antiperovskite Cr3GaN in Pm-3m / GGA-PBEsol / magnetic moment: 0.0 μB/atom
Ge5TeSe4 in R3m / r2SCAN+rVV10 / magnetic moment: 0.0 μB/atom
Ba3OTe2 in P4/nmm / r2SCAN+rVV10 / magnetic moment: 0.0 μB/atom
As2CsCu3K2 in R-3m / r²SCAN / magnetic moment: 0.0 μB/atom
O5S2Sm2Ti2 in I4/mmm / r2SCAN+rVV10 (remark: 4f moments left out) / magnetic moment: 0.0 μB/atom
AsSe4Tl3 in Pnma / r2SCAN+rVV10 / magnetic moment: 0.0 μB/atom
InGa7Sb8 in F-43m / r2SCAN+rVV10 / magnetic moment: 0.0 μB/atom
Cs8F48H8Hg7Ni in Cm / r²SCAN / magnetic moment: 0.0 μB/atom
PbNiF6 in R-3 / HSE06 / magnetic moment: 0.0 μB/atom
NiV2O6 in P-1 / r2SCAN+U+rVV10 (remark: the magnetic order is undecided) / magnetic moment: 0.2 μB/atom
NiO7P2Zn in P2_1/c / r2SCAN+U / magnetic moment: 0.0 μB/atom
InRhSb in F-43m / r²SCAN / magnetic moment: 0.0 μB/atom
InSbSe in Pm / rev-vdW-DF2 / magnetic moment: 0.0 μB/atom
Dy3S2Si in Immm / r²SCAN (remark: 4f moments left out) / magnetic moment: 0.0 μB/atom
Sm5Tl4 in P6_3/mcm / r²SCAN (remark: 4f moments left out) / magnetic moment: 0.1 μB/atom
Nb2Zn17 in R-3m / r²SCAN / magnetic moment: 0.0 μB/atom